Simulation summary

Q: What does DFT-PBE give for tetragonal rutile VO2?
A: The min. optical phonon freq. at Γ (imag. as negative) is -263.8 cm⁻¹.